Computed values

Within r2SCAN with semicore states, an O atom (bonded to 2 In and 1 Ga at 1.80 to 2.12 Å) in amorphous InGaZnO4 (defect-free, quenched sample 3) (remark: such values missed their lab check; a learned potential made the glass) is found to have a C_Q(¹⁷O) of 6.26 MHz.